Computed values

| compound | space group | method | orientationally averaged effective hole mass (harmonic average) [m0] |
|---|---|---|---|
| rhombohedral Sn3S5Se | R3 | PBE+D3(BJ) | 0.750 |